Computed values

One impact of a neutral 25 eV Ar atom on chlorine-terminated silicon (100) in the 2×1 reconstruction (one Cl at each end of every dimer) (incident along the normal, on a line that passes 0.51 Å from Cl 1.9 Å above the top and 0.27 Å from Si at the top, slab at 0 K, depths below the host's highest atom, negative above it) was studied in r2SCAN molecular dynamics (remark: one trajectory, not a mean), where its increase in potential energy at t = 45.9 fs equals 3.04 eV, its increase in potential energy at t = 63.7 fs equals 7.91 eV, its increase in potential energy at t = 87.9 fs equals 12.43 eV, its increase in potential energy at t = 116 fs equals 15.29 eV, its increase in potential energy at t = 200 fs equals 14.95 eV and its increase in potential energy at t = 242 fs equals 13.76 eV. Within r2SCAN molecular dynamics, one impact of a neutral 25 eV He atom on clean W(100) (normal impact, aim point at in-plane distances of 1.87 and 1.94 Å from two outermost-layer W atoms, sample at 0 K, depths referenced to the topmost host atom, negative outward) (remark: one trajectory, not a mean) is found to have an increase in potential energy at t = 66.7 fs of 1.65 eV. Within r2SCAN molecular dynamics, one impact of a neutral 35 eV Ar atom on fluorinated (-111)-oriented surface of monoclinic-phase HfO2 with fluorine at 18.3 atoms per square nanometre (incident along the normal, aimed at a point 0.1 Å from the middle of the widest gap between the top atoms, on a line that passes 1.73 Å from F 1.0 Å above the top and 1.85 Å from F 0.3 Å above the top, slab at 0 K, depths below the host's highest atom, negative above it) (remark: one trajectory, not a mean) is found to have an increase in potential energy at t = 118.2 fs of 13.36 eV and an increase in potential energy at t = 202.2 fs of 10.75 eV.